Simulation summary

[DFT-PBEsol] α-cristobalite SiO2(101) with a single-silanol density of 4.9 nm⁻², band of the O-C stretch of CH3 bonded to O (the 3rd highest in wavenumber of 3 such; one mode per cell) at the reacting site before the step O-Hf(OMe)3* + H2S → O-Hf(OMe)2(SH)* + MeOH (earlier: Hf(OMe)4 monomer binds at O-H and loses OMe as MeOH), slab model with a cell area of 1.6 nm² (remark: such values missed their lab check in r2SCAN+rVV10): ω_harm = 1067 cm^-1